Calculated properties

Q: What does HSE06 hybrid DFT give for orthorhombic SrCaRe2O6 (Pmc21, No. 26)?
A: The calculated lowest direct bandgap is 2.65 eV, the density is 8.19 g/cm^3 and the signed distance to the hull of all other phases (positive above) is 29 meV atom⁻¹.

Q: What does HSE06 hybrid DFT give for orthorhombic Rb2AgO(NO3) (Pmm2, No. 25)?
A: The calculated bandgap is 1.61 eV.

Q: What does r2SCAN meta-GGA give for a (2-1-12) slab of trigonal MnCr2VTe6 (P-31m, No. 162)?
A: The E_surf is 0.44 J m-2.

Task: estimate the r2SCAN meta-GGA result for orthorhombic BaCaAu2As2 (Pnnm, No. 58).
Answer: net spin moment 0.00 μB per atom

Q: What does r2SCAN meta-GGA give for rhombohedral AlWO3 (R-3, No. 148)?
A: The net spin moment is 0.00 μB per atom.

Task: estimate the r2SCAN meta-GGA result for ZrNbSi2 (P21/m).
Answer: density 6.06 g/cm^3, signed distance to the hull of all other phases (positive above) 95 meV atom⁻¹, cohesive energy per atom 6.13 eV/atom and density of states at the Fermi level 0.44 per eV per atom

Task: estimate the r2SCAN meta-GGA result for Ba2ZnAs2 (Ibam).
Answer: density 5.29 g/cm^3, signed distance to the hull of all other phases (positive above) -64 meV atom⁻¹ and cohesive energy per atom 3.42 eV/atom

Task: estimate the r2SCAN meta-GGA result for tetragonal SrBeO2 (I-42d, No. 122).
Answer: bulk modulus K 131 GPa

Q: What does r2SCAN meta-GGA give for ReB2-type WB2 (P63/mmc)?
A: The bulk modulus K is 323 GPa.

Q: What does r2SCAN meta-GGA give for LaCmAu2 (P21/m)?
A: The density is 12.25 g/cm^3, the signed distance to the hull of all other phases (positive above) is 5 meV atom⁻¹, the cohesive energy per atom is 4.50 eV/atom and the density of states at the Fermi level is 0.60 per eV per atom.

Q: What does r2SCAN meta-GGA give for tetragonal YIr2Pt5Al4 (I4/mmm, No. 139)?
A: The net spin moment is 0.00 μB per atom.

Task: estimate the r2SCAN meta-GGA result for orthorhombic Mn2TiO6 (Pmn21, No. 31).
Answer: bulk modulus K 180 GPa

Q: What does r2SCAN meta-GGA give for orthorhombic Co2RhSi (Cmcm, No. 63)?
A: The net spin moment is 0.00 μB per atom.

Q: What does vdW-DF-cx give for KSbTeSe (P21/c)?
A: The cell volume per atom is 33.0 Å3/atom.

Task: estimate the r2SCAN+rVV10 result for orthorhombic BeSi2Sb2 (Pmma, No. 51).
Answer: enthalpy of formation 0.05 eV/atom

Task: estimate the r2SCAN+DMFT at 600 K with U = 6.7 eV, J = 0.82 eV and a fixed double counting, paramagnetic result for tetragonal HfMn4P2 (P42/mnm, No. 136) (u: 6.7, j: 0.82, double counting: fixed, bands: r2scan, kelvin: 600).
Answer: DMFT bandgap E_g in the PM phase 0.0 eV, largest long-lived local moment along one axis in paramagnetic DMFT 0.70 μ_B and largest unscreened (instantaneous) local moment along one axis within DMFT 2.16 μ_B

Task: estimate the r2SCAN meta-GGA result for orthorhombic Nb3B (Cmcm, No. 63).
Answer: enthalpy of formation -0.28 eV/atom

Task: estimate the r2SCAN meta-GGA result for orthorhombic Zr3FeB4 (Pmmm, No. 47) (spin-restricted).
Answer: bulk modulus K 211 GPa

Task: estimate the r2SCAN meta-GGA result for cubic FeRuRhSn (F-43m, No. 216).
Answer: largest site-resolved magnetic moment 3.40 μ_B, saturation magnetization 0.92 T, absolute spin polarisation at the Fermi level 30 % and FM stabilisation energy against the most favourable competing order 161 meV per magnetic atom

Task: estimate the r2SCAN meta-GGA result for orthorhombic HoMnB4 (Pbam, No. 55).
Answer: enthalpy of formation -0.69 eV/atom

Task: estimate the r2SCAN meta-GGA result for monoclinic BaSnMoO6 (Pc, No. 7).
Answer: enthalpy of formation -2.36 eV/atom

Task: estimate the HSE06 hybrid DFT result for MgMn2Te3 (I-4m2).
Answer: calculated bandgap 3.03 eV

Task: estimate the PBEsol+DMFT at 600 K with a fixed double counting, paramagnetic result for hexagonal Ti2GeN (P63/mmc, No. 194).
Answer: DMFT bandgap E_g in the PM phase 0.0 eV, DMFT quasiparticle mass enhancement m*/m_b 1.17, electronic specific heat coefficient γ per formula unit from dynamical mean-field theory 5.8 mJ/(mol K²), largest unscreened (instantaneous) local moment along one axis within DMFT 1.56 μ_B and largest long-lived local moment along one axis in paramagnetic DMFT 0.10 μ_B

Task: estimate the r2SCAN+U result for Na2CaMn3Si6O18 (P1).
Answer: net spin moment 0.00 μB per atom

Task: estimate the r2SCAN+D4 result for the (301) surface of Li2AgBi (Pnma).
Answer: E_surf 0.59 J m-2

Q: What does r2SCAN+rVV10 give for cubic NaPd2Pb (Fm-3m, No. 225)?
A: The calculated bandgap is 0.00 eV.

Q: What does HSE06 hybrid DFT give for hexagonal SrMgFe4O8 (P63/mcm, No. 193)?
A: The cell volume per atom is 12.3 Å3/atom.

Task: estimate the r2SCAN meta-GGA result for monoclinic BaHgGe2O6 (C2/c, No. 15).
Answer: density 6.34 g/cm^3, signed distance to the hull of all other phases (positive above) 54 meV atom⁻¹ and cohesive energy per atom 4.57 eV/atom

Task: estimate the r2SCAN meta-GGA result for tetragonal NiTi6N7 (I4/mmm, No. 139).
Answer: net spin moment 0.00 μB per atom

Task: estimate the r2SCAN meta-GGA result for Ta8Fe16Zn3Ge5 (P4/mmm).
Answer: bulk modulus K 160 GPa

Q: What does r2SCAN meta-GGA give for monoclinic Gd2IrO5 (P21/c, No. 14) (remark: the magnetic order is undecided)?
A: The net spin moment is 0.12 μB per atom.

Task: estimate the DFT (PBEsol) result for hexagonal Sr4CoPd3As4 (P63/mmc, No. 194).
Answer: shear modulus 32 GPa and elastic modulus (E) 84 GPa